With r2SCAN, we obtain for Rh2S3 (#167) a shear modulus G of 80.3 GPa, an elastic modulus of 205 GPa, a Poisson ratio (ν) of 0.28, a ρ_calc of 6.14 g/cm3, a B of 153 GPa and an elastic anisotropy index Aᵁ of 0.64. When Rh2S3 (Pbcn) is measured, the density is 6.4 g/cm³ (298 K).
With r2SCAN, we obtain for CaAuAl3 (#107) a shear modulus G of 38.4 GPa, an elastic modulus of 99.2 GPa, a Poisson ratio (ν) of 0.29, a ρ_calc of 5.24 g/cm3, a B of 78.7 GPa and an elastic anisotropy index Aᵁ of 0.33.
With r2SCAN, we obtain for La5Si3O13 (P63/m) a shear modulus G of 48.0 GPa, an elastic modulus of 128 GPa, a Poisson ratio (ν) of 0.33, a ρ_calc of 5.47 g/cm3, a B of 126 GPa and an elastic anisotropy index Aᵁ of 0.18.
With r2SCAN, we obtain for ScMg8Pt6 (#148) a shear modulus G of 40.9 GPa, an elastic modulus of 107 GPa, a Poisson ratio (ν) of 0.31, a ρ_calc of 8.38 g/cm3, a B of 96.3 GPa and an elastic anisotropy index Aᵁ of 0.04.
With r2SCAN, we obtain for Mg4Pt5Cu (#123) a shear modulus G of 57.9 GPa, an elastic modulus of 154 GPa, a Poisson ratio (ν) of 0.33, a ρ_calc of 12.6 g/cm3, a B of 148 GPa and an elastic anisotropy index Aᵁ of 2.5.
With r²SCAN+rVV10, we obtain for Zr2SeS3 (#12) a shear modulus G of 18.1 GPa, an elastic modulus of 46.1 GPa, a Poisson ratio (ν) of 0.27, a ρ_calc of 4.09 g/cm3, a B of 25.5 GPa and an elastic anisotropy index Aᵁ of 14.
Calculations on Zn2Cr3O8 (P-1) with r²SCAN+U yield a shear modulus G of 57.6 GPa, an elastic modulus of 154 GPa, a Poisson ratio (ν) of 0.34, a ρ_calc of 5.01 g/cm3, a B of 156 GPa and an elastic anisotropy index Aᵁ of 2.2.
Calculations on La4BiSbSe2 (#10) with r²SCAN+rVV10 yield a shear modulus G of 35.1 GPa, an elastic modulus of 89.1 GPa, a Poisson ratio (ν) of 0.27, a ρ_calc of 6.83 g/cm3, a B of 63.9 GPa and an elastic anisotropy index Aᵁ of 1.9.
Calculations on Y5Ag (C2/m) with r2SCAN yield a shear modulus G of 26.9 GPa, an elastic modulus of 66.7 GPa, a Poisson ratio (ν) of 0.24, a ρ_calc of 5.03 g/cm3, a B of 42.6 GPa and an elastic anisotropy index Aᵁ of 0.52.
Calculations on Mo5RhIr4 (P4/mmm) with r2SCAN yield a shear modulus G of 186 GPa, an elastic modulus of 468 GPa, a Poisson ratio (ν) of 0.26, a ρ_calc of 15.3 g/cm3, a B of 324 GPa and an elastic anisotropy index Aᵁ of 0.71.
With r2SCAN, we obtain for ZrAu2Zn2 (#63) a shear modulus G of 29.3 GPa, an elastic modulus of 81.9 GPa, a Poisson ratio (ν) of 0.40, a ρ_calc of 11.9 g/cm3, a B of 132 GPa and an elastic anisotropy index Aᵁ of 3.2.
Calculations on ZrCu3Zn9 (#12) with r2SCAN yield a shear modulus G of 61.8 GPa, an elastic modulus of 158 GPa, a Poisson ratio (ν) of 0.28, a ρ_calc of 8.00 g/cm3, a B of 120 GPa and an elastic anisotropy index Aᵁ of 0.26.